Computed values

harmonic transition-state theory on RPBE//rev-vdW-DF2 predicts that SiH3CH2CHCH2(ads) → SiH2CH2CHCH2(ads) + H(ads) on Ni-terminated δ-Ni2Si(100) (axes b < a < c) (remark: it probably has a faster way to split) has a log10(k1/s⁻¹), forward step, T = 200 °C of 12.9, a log10(k1/s⁻¹), forward step, T = 300 °C of 13.0, a log10(k1/s⁻¹), forward step, T = 400 °C of 13.0, a log10 kb (s⁻¹ per site, unit coverages) at 300 °C of 11.2 and a log10 of the reactive sticking probability at 300 °C of 0.0.

harmonic transition-state theory on r²SCAN+rVV10//rev-vdW-DF2 gives the bond scission of adsorbed CHNH2 that gives CNH2* and H* on iridium (111) (remark: the same calculation in rev-vdW-DF2 missed its lab check on barriers) a log10(k1/s⁻¹), forward step, T = 200 °C of 5.1, a log10(k1/s⁻¹), forward step, T = 300 °C of 6.7, a log10(k1/s⁻¹), forward step, T = 400 °C of 7.8 and a log10 kb (s⁻¹ per site, unit coverages) at 300 °C of 1.5.

harmonic transition-state theory on rev-vdW-DF2 gives the reaction MoH2Cp2* → MoH2(cyclo[CCHCHCHCH])(Cp)* + H* on Mo(110) precovered with 1.7 (Cp) per nm² (slab cell with a surface area of 1.75 nm²) (remark: this method missed its lab check on clean surfaces' barriers; may be too fast, as any rise to the separated fragments isn't counted) a log10(k1/s⁻¹), forward step, T = 200 °C of 4.2, a log10(k1/s⁻¹), forward step, T = 300 °C of 5.8, a log10(k1/s⁻¹), forward step, T = 400 °C of 6.9 and a base-10 logarithm of the reaction probability per incident gas molecule at 300 °C, if not blocked by the layer of 0.0.

harmonic transition-state theory on RPBE//rev-vdW-DF2 gives the reaction RhCl2* + H* → RhCl* + HCl* on the Rh(111) surface (remark: only an estimate, as no saddle converged) a log10(kf/s⁻¹) at 200 °C, per site at unit coverages of -0.8, a log10(kf/s⁻¹) at 300 °C, per site at unit coverages of 2.1, a log10(kf/s⁻¹) at 400 °C, per site at unit coverages of 4.1 and a log10 kb (s⁻¹ per site, unit coverages) at 300 °C of 13.1.

harmonic transition-state theory on rev-vdW-DF2 gives loss of one H atom from adsorbed CH3C(CH)CH to the surface, forming CH3C(C)CH* and H*, on Si-terminated Mo3Si(110) (remark: this method missed its lab check on barriers) a log10(k1/s⁻¹), forward step, T = 200 °C of 5.9, a log10(k1/s⁻¹), forward step, T = 300 °C of 7.1, a log10(k1/s⁻¹), forward step, T = 400 °C of 7.9 and a log10 kb (s⁻¹ per site, unit coverages) at 300 °C of 9.6.

harmonic transition-state theory on RPBE//rev-vdW-DF2 predicts that the reaction cyclo[CH2CH2CH2CH2CH]* → cyclo[CH2CH2CH2CHCH]* + H* on Si-terminated IrSi(011) (axes b < a < c) has a log10(k1/s⁻¹), forward step, T = 200 °C of 3.2, a log10(k1/s⁻¹), forward step, T = 300 °C of 4.9, a log10(k1/s⁻¹), forward step, T = 400 °C of 6.1 and a log10 kb (s⁻¹ per site, unit coverages) at 300 °C of 8.3.

harmonic transition-state theory on r²SCAN+rVV10//rev-vdW-DF2 gives the reaction CH2CHCHCH* → CHCHCHCH* + H* on Ru(0001) (remark: the same calculation in rev-vdW-DF2 missed its lab check on barriers) a log10(k1/s⁻¹), forward step, T = 200 °C of 11.0, a log10(k1/s⁻¹), forward step, T = 300 °C of 11.2, a log10(k1/s⁻¹), forward step, T = 400 °C of 11.4 and a log10 kb (s⁻¹ per site, unit coverages) at 300 °C of 5.7.

harmonic transition-state theory on r²SCAN+rVV10//rev-vdW-DF2 gives the elementary step Al(N(CH3)2)3F* → Al(N(CH3)2)2F* + N(CH3)2* over the Al–Rh-terminated (110) surface of RhAl (remark: the same calculation in rev-vdW-DF2 missed its lab check on barriers; DFT didn't follow the whole path) a log10(k1/s⁻¹), forward step, T = 200 °C of 7.1, a log10(k1/s⁻¹), forward step, T = 300 °C of 8.0, a log10(k1/s⁻¹), forward step, T = 400 °C of 8.7 and a log10 kb (s⁻¹ per site, unit coverages) at 300 °C of 3.8.

harmonic transition-state theory on optB88-vdW//rev-vdW-DF2 gives the reaction BH2OC(CH3)(CHC(CH3)(O))* → acac* + BH2* on Cu(111) (acac: acetylacetonate) (remark: the same calculation in rev-vdW-DF2 missed its lab check on barriers) a log10(k1/s⁻¹), forward step, T = 200 °C of 3.0, a log10(k1/s⁻¹), forward step, T = 300 °C of 4.8, a log10(k1/s⁻¹), forward step, T = 400 °C of 6.0, a log10 kb (s⁻¹ per site, unit coverages) at 300 °C of 10.7 and a log10 of the reactive sticking probability at 300 °C of -10.6.

harmonic transition-state theory on optB88-vdW//rev-vdW-DF2 gives the reaction CHOH* → COH* + H* on Al/Co-terminated CoAl(110) (remark: the same calculation in rev-vdW-DF2 missed its lab check on barriers; no saddle, as the path falls straight to the products) a log10(k1/s⁻¹), forward step, T = 200 °C of 13.0, a log10(k1/s⁻¹), forward step, T = 300 °C of 13.1, a log10(k1/s⁻¹), forward step, T = 400 °C of 13.1 and a log10 kb (s⁻¹ per site, unit coverages) at 300 °C of 4.1.

harmonic transition-state theory on optB88-vdW//rev-vdW-DF2 gives the reaction Cu(P(CH3)3)(acac)* + H* → Cu(P(CH3)3)* + Hacac* on Al-terminated θ-CuAl2(001) (Hacac: acetylacetone (enol), acac: acetylacetonate) (remark: the same calculation in rev-vdW-DF2 missed its lab check on barriers; a bond is so stretched that an adsorbate may be little more than its pieces; the barrier may be far too high, as the path may not begin at the reactant's lowest pose; probably too high; only an estimate, as no saddle converged) a log10(kf/s⁻¹) at 200 °C, per site at unit coverages of -5.4, a log10(kf/s⁻¹) at 300 °C, per site at unit coverages of -1.8 and a log10(kf/s⁻¹) at 400 °C, per site at unit coverages of 0.8.

harmonic transition-state theory on rev-vdW-DF2 gives the reaction C2H5* → C2H4* + H* on Si-terminated C54-TiSi2(111) (remark: this method missed its lab check on barriers) a log10(k1/s⁻¹), forward step, T = 200 °C of -0.8, a log10(k1/s⁻¹), forward step, T = 300 °C of 1.4, a log10(k1/s⁻¹), forward step, T = 400 °C of 3.0 and a log10 kb (s⁻¹ per site, unit coverages) at 300 °C of 4.5.

harmonic transition-state theory on r²SCAN+rVV10//rev-vdW-DF2 gives the reaction AlBrI3* → AlI3* + Br* on Al-terminated Al3Ta(110) (remark: the same calculation in rev-vdW-DF2 missed its lab check on barriers; a bond is so stretched that an adsorbate may be little more than its pieces) a log10(k1/s⁻¹), forward step, T = 200 °C of 11.6, a log10(k1/s⁻¹), forward step, T = 300 °C of 11.7 and a log10(k1/s⁻¹), forward step, T = 400 °C of 11.7.

harmonic transition-state theory on RPBE//rev-vdW-DF2 gives the reaction PO* → O* + P* on Ru/Si-terminated CsCl-type RuSi(110) a log10(k1/s⁻¹), forward step, T = 200 °C of 3.1, a log10(k1/s⁻¹), forward step, T = 300 °C of 4.9, a log10(k1/s⁻¹), forward step, T = 400 °C of 6.1 and a log10 kb (s⁻¹ per site, unit coverages) at 300 °C of 6.6.

harmonic transition-state theory on RPBE//rev-vdW-DF2 gives dissociation of adsorbed CH2C(O)CHC(CH2)O into adsorbed CH2CCHC(CH2)O and an adsorbed O atom on Si-terminated PtSi(011) (axes b < a < c) (remark: the barrier may be too low, as DFT didn't follow the whole path) a log10(k1/s⁻¹), forward step, T = 200 °C of 3.6, a log10(k1/s⁻¹), forward step, T = 300 °C of 5.6 and a log10(k1/s⁻¹), forward step, T = 400 °C of 7.0.

harmonic transition-state theory on rev-vdW-DF2 predicts that the reaction Al(N(CH3)2)2(CH3)* → Al(N(CH3)2)2* + CH3* on Al-terminated Al3Ti(110) (remark: this method missed its lab check on barriers) has a log10(k1/s⁻¹), forward step, T = 200 °C of 6.4, a log10(k1/s⁻¹), forward step, T = 300 °C of 7.7, a log10(k1/s⁻¹), forward step, T = 400 °C of 8.6, a log10 kb (s⁻¹ per site, unit coverages) at 300 °C of 8.8 and a log10 of the reactive sticking probability at 300 °C of 0.0.